First-principles data

| Compound | Symmetry | System | Theory | Remark | Result |
|---|---|---|---|---|---|
| HfO2 (hafnium(IV) oxide) | Pca21 | silicon atom occupying a hafnium lattice site, minimum-energy configuration at every charge state | DD-r²SCAN | not checked against measurements | relaxation volume (charge +1, Fermi level at the valence band top) -2.4 Å³; relaxation volume (charge +1, Fermi level at the conduction band bottom) -0.6 Å³ |
| zinc-blende Si0.5Ge0.5 | - | platinum interstitial defect, ordered phase of the alloy, lowest-energy point on the hopping path | DFT (r2SCAN) | not checked against measurements | relaxation volume (charge 0) 15.7 Å³ |
| C | Fd-3m | interstitial Ni, in the lowest form on its migration path | hybrid DFT (HSE06) | the same calculation in r2SCAN missed its lab check | relaxation volume (charge 0) 15.4 Å³ |
| zircon-type hafnium(IV) silicate | - | hydrogen interstitial defect neighboring an oxygen vacancy defect, minimum-energy configuration at every charge state | DFT (r2SCAN) | not checked against measurements | relaxation volume (charge -3, Fermi level at the valence band top) 4.9 Å³; relaxation volume (charge -3, Fermi level at the conduction band bottom) -7.0 Å³; slope of the formation energy with tensile biaxial strain in the (001) plane (charge -3, Fermi level at the valence band top) -19 meV/%; slope of the formation energy with tensile strain under uniaxial stress along [100] (charge -3, Fermi level at the valence band top, minimum over orientations) -45 meV/%; slope of the formation energy with tensile strain under uniaxial stress along [100] (charge -3, Fermi level at the valence band top, maximum over orientations) 28 meV/% |
| 4H-carborundum | P63mc | arsenic atom occupying a silicon lattice site, minimum-energy configuration at every charge state | DD-r²SCAN | not checked against measurements | relaxation volume (charge +1, Fermi level at the valence band top) 1.9 Å³; relaxation volume (charge +1, Fermi level at the conduction band bottom) 2.3 Å³; slope of the formation energy with tensile biaxial strain in the (001) plane (charge +1, Fermi level at the valence band top) -81 meV/%; slope of the formation energy with tensile strain under uniaxial stress along [100] (charge +1, Fermi level at the valence band top) -32 meV/% |
| wurtzite aluminium nitride | P63mc | nitrogen vacancy defect neighboring a germanium atom occupying an aluminum lattice site, minimum-energy configuration at every charge state | DFT (r2SCAN) | not checked against measurements | relaxation volume (charge 0) 1.8 Å³; slope of the formation energy with tensile biaxial strain in the (001) plane (charge 0) 170 meV/%; slope of the formation energy with tensile strain under uniaxial stress along [100] (charge 0) 60 meV/% |
| fcc platinum | - | manganese substitutional | RPBE | the same calculation in PBEsol missed its lab check | relaxation volume -1.4 Å³; slope of the formation energy with tensile biaxial strain in the (111) plane 15 meV/%; slope of the formation energy with tensile strain under uniaxial stress along [100] 4 meV/% |
| θ-aluminum(III) oxide | - | oxygen vacancy defect neighboring an oxygen vacancy defect, minimum-energy configuration at every charge state | DFT (r2SCAN) | not checked against measurements | relaxation volume (charge 0) -3.9 Å³; slope of the formation energy with tensile biaxial strain in the (001) plane (charge 0) 121 meV/%; slope of the formation energy with tensile strain under uniaxial stress along [100] (charge 0) -25 meV/% |
| 3C-metallic silver | - | rhenium substitutional | DFT (r2SCAN) | the same calculation in PBEsol missed its lab check | relaxation volume -1.9 Å³; slope of the formation energy with tensile biaxial strain in the (111) plane 13 meV/%; slope of the formation energy with tensile strain under uniaxial stress along [100] 2 meV/% |
| MoSi2 | I4/mmm | V on Si's site | DFT (r2SCAN) | - | relaxation volume (225-site supercell) 3.2 Å³; distance from the defect atom to the nearest Si atom 2.59 Å; Bader charge of the V defect atom 0.94 e |
| rock-salt titanium(III) nitride | Fm-3m | gold atom occupying a titanium lattice site | DFT-PBEsol | not checked against measurements | relaxation volume 7.6 Å³; slope of the formation energy with tensile biaxial strain in the (001) plane (minimum over orientations) -232 meV/%; slope of the formation energy with tensile biaxial strain in the (001) plane (maximum over orientations) -219 meV/%; slope of the formation energy with tensile strain under uniaxial stress along [100] (minimum over orientations) -102 meV/%; slope of the formation energy with tensile strain under uniaxial stress along [100] (maximum over orientations) -91 meV/% |
| baddeleyite (zirconium(IV) oxide) | - | interstitial oxygen neighboring a hydrogen interstitial defect, minimum-energy configuration at every charge state | DFT (r2SCAN) | not checked against measurements | relaxation volume (charge -1, Fermi level at the valence band top) 6.1 Å³; relaxation volume (charge -1, Fermi level at the conduction band bottom) 6.0 Å³; slope of the formation energy with tensile biaxial strain in the (001) plane (charge -1, Fermi level at the valence band top) -5 meV/%; slope of the formation energy with tensile strain under uniaxial stress along [100] (charge -1, Fermi level at the valence band top) -16 meV/% |
| zinc-blende gallium monophosphide | - | hydrogen interstitial defect neighboring a silicon atom occupying a gallium lattice site, minimum-energy configuration at every charge state | DFT (r2SCAN) | not checked against measurements | relaxation volume (charge 0) -1.5 Å³; slope of the formation energy with tensile biaxial strain in the (001) plane (charge 0) 9 meV/%; slope of the formation energy with tensile strain under uniaxial stress along [110] (charge 0, minimum over orientations) -4 meV/%; slope of the formation energy with tensile strain under uniaxial stress along [110] (charge 0, maximum over orientations) 13 meV/% |
| diamond-cubic Ge | Fd-3m | O on Ge's site, in its lowest form at each charge | hybrid DFT (HSE06) | - | relaxation volume (charge -2, Fermi level at the valence band top) -8.0 Å³; relaxation volume (charge -2, Fermi level at the conduction band bottom) -24.4 Å³; slope of the formation energy with tensile biaxial strain in the (001) plane (charge -2, Fermi level at the valence band top, minimum over orientations) -4 meV/%; slope of the formation energy with tensile biaxial strain in the (001) plane (charge -2, Fermi level at the valence band top, maximum over orientations) 149 meV/%; slope of the formation energy with tensile strain under uniaxial stress along [110] (charge -2, Fermi level at the valence band top, minimum over orientations) -4 meV/%; slope of the formation energy with tensile strain under uniaxial stress along [110] (charge -2, Fermi level at the valence band top, maximum over orientations) 149 meV/% |
| ordered Hf0.5Zr0.5O2 | Pc | titanium atom occupying a hafnium lattice site, ordered phase of the alloy, minimum-energy defect configuration at each q | DFT (r2SCAN) | not checked against measurements | relaxation volume (charge -1, Fermi level at the valence band top) -0.8 Å³; relaxation volume (charge -1, Fermi level at the conduction band bottom) -2.9 Å³ |
| W (wolfram) | Im-3m | arsenic substitutional | DFT (r2SCAN) | - | relaxation volume (216-site supercell) -1.3 Å³; distance from the defect atom to the nearest W atom 2.76 Å; Bader charge of the As defect atom -0.71 e |
| C54-titanium disilicide | - | silicon vacancy defect | RPBE | not checked against measurements | relaxation volume -0.7 Å³; slope of the formation energy with tensile biaxial strain in the (001) plane 16 meV/%; slope of the formation energy with tensile strain under uniaxial stress along [100] -4 meV/% |
| Al3Sc (scandium trialuminide) | Pm-3m | germanium atom occupying an aluminum lattice site | DFT (r2SCAN) | - | relaxation volume (216-site supercell) -0.7 Å³; distance from the defect atom to the nearest Sc atom 2.84 Å; Bader charge of the Ge defect atom -1.45 e |
| CuAl | C2/m | chlorine interstitial defect, β = 125° | DFT (r2SCAN) | a host atom left its site as it relaxed | relaxation volume (240-site supercell) 21.5 Å³; distance from the defect atom to the nearest Al atom 2.28 Å |
| elemental silicon-I | - | cobalt interstitial defect neighboring a boron substitutional, minimum-energy configuration at every charge state | DFT (r2SCAN) | - | relaxation volume (charge 0) -14.4 Å³; slope of the formation energy with tensile biaxial strain in the (001) plane (charge 0) 110 meV/%; slope of the formation energy with tensile strain under uniaxial stress along [110] (charge 0, minimum over orientations) 40 meV/%; slope of the formation energy with tensile strain under uniaxial stress along [110] (charge 0, maximum over orientations) 63 meV/% |
| A-lanthanum sesquioxide | - | interstitial oxygen neighboring a hydrogen interstitial defect, minimum-energy configuration at every charge state | hybrid DFT (HSE06) | not checked against measurements | relaxation volume (charge -1, Fermi level at the valence band top) 25.3 Å³; relaxation volume (charge -1, Fermi level at the conduction band bottom) 24.5 Å³; slope of the formation energy with tensile biaxial strain in the (001) plane (charge -1, Fermi level at the valence band top) -126 meV/%; slope of the formation energy with tensile strain under uniaxial stress along [100] (charge -1, Fermi level at the valence band top, minimum over orientations) -46 meV/%; slope of the formation energy with tensile strain under uniaxial stress along [100] (charge -1, Fermi level at the valence band top, maximum over orientations) 29 meV/% |
| C-type yttrium sesquioxide | - | oxygen vacancy defect neighboring a fluorine atom occupying an oxygen lattice site, in the lowest-energy configuration along its migration path | hybrid DFT (HSE06) | a rival form or path lies close; not checked against measurements | relaxation volume (charge +1, Fermi level at the valence band top) 2.8 Å³; relaxation volume (charge +1, Fermi level at the conduction band bottom) 7.4 Å³ |
| beta-gallium sesquioxide | - | oxygen vacancy defect neighboring a sulfur atom occupying an oxygen lattice site, in the lowest-energy configuration along its migration path | DFT (r2SCAN) | not checked against measurements | relaxation volume (charge +2, Fermi level at the valence band top) 15.2 Å³; relaxation volume (charge +2, Fermi level at the conduction band bottom) 29.7 Å³ |
| MgO | Fm-3m | Al on Mg's site next to interstitial H, in its lowest form at each charge | DD-r²SCAN | the pair may not be bound; not checked against measurements | relaxation volume (charge +2, Fermi level at the valence band top) 2.4 Å³; relaxation volume (charge +2, Fermi level at the conduction band bottom) 23.2 Å³; slope of the formation energy with tensile biaxial strain in the (001) plane (charge +2, Fermi level at the valence band top) -39 meV/%; slope of the formation energy with tensile strain under uniaxial stress along [110] (charge +2, Fermi level at the valence band top, minimum over orientations) -41 meV/%; slope of the formation energy with tensile strain under uniaxial stress along [110] (charge +2, Fermi level at the valence band top, maximum over orientations) 5 meV/% |